First-principles data

orthorhombic Pd6Ag5Zn (space group Cmmm) by r²SCAN -> unscreened plasma energy of free electrons 6.13 eV, plasmonic quality −ε1/ε2 at 633 nm 0.26, sunlight absorbed by an opaque piece 36 %, daylight through a 10 nm film 29 %, width of hyperbolic range 0.00 eV, mean interband ε2 from 800 to 2500 nm 14
orthorhombic Ba5Se4Br (space group Immm) by r2SCAN+rVV10 -> unscreened plasma energy of free electrons 2.58 eV, least unscreened plasma energy over polarisations 2.49 eV, lowest plasmon 1.24 eV, width of clear window above plasmon 2.01 eV, sunlight absorbed by an opaque piece 75 %, daylight through a 10 nm film 96 %